Simulation summary

| compound | space group | method | remark | result |
|---|---|---|---|---|
| monoclinic SrSe<sub>2</sub>F<sub>10</sub> | C2/c | r2SCAN+rVV10 shifted to the HSE06 gap | - | refractive index at 589 nm (at 7° from a) 1.59; refractive index at 589 nm (along b) 1.65; refractive index at 589 nm (nearly perpendicular to the ab plane) 1.71 |
| tetragonal Al<sub>4</sub>Zn<sub>3</sub>AgBa<sub>2</sub> | P-4m2 | r2SCAN meta-GGA | - | interband ε2 (3 eV) 13; interband ε2 (5 eV) 4.9 |
| orthorhombic Co<sub>3</sub>Cr | Pmmn | r2SCAN meta-GGA | - | interband ε2 (3 eV) 18; interband ε2 (5 eV) 6.1 |
| tetragonal AgRu<sub>2</sub>Hf<sub>3</sub> | P4/mmm | r2SCAN meta-GGA | - | unscreened plasma energy of free electrons 4.00 eV; least unscreened plasma energy over polarisations 3.12 eV; lowest plasmon 12.67 eV; sunlight absorbed by an opaque piece 46 %; daylight through a 10 nm film 26 %; width of hyperbolic range 0.00 eV |
| hexagonal Ga<sub>3</sub>Cu<sub>2</sub>Mn<sub>4</sub> | P-6m2 | r2SCAN meta-GGA | - | mean Bader basin volume (Mn) 12.7 Å³; mean Bader basin volume (Cu) 13.9 Å³; mean Bader basin volume (Ga) 15.7 Å³ |
| cubic RhMgSb | F-43m | r2SCAN meta-GGA | metallic, and in good metals electrons carry most of the heat | bulk over shear modulus 2.85; longitudinal sound speed 4.76 km/s; transverse sound speed 2.33 km/s; mean sound speed 2.61 km/s; Debye temperature 287 K; minimum lattice thermal conductivity 0.71 W/(m K) |
| triclinic Fe<sub>3</sub>Ca<sub>3</sub>N<sub>5</sub> | P-1 | r2SCAN meta-GGA | - | electron mass (at 7° from c) 1.7 m_e; electron mass (at 7° from the normal to the bc plane) 3.3 m_e; electron mass (at 9° from the normal to the ac plane) 4.2 m_e |
| hexagonal Zn<sub>2</sub>Au<sub>6</sub>Ca | P6/mmm | HSE06 hybrid DFT | - | computed band gap 0.00 eV |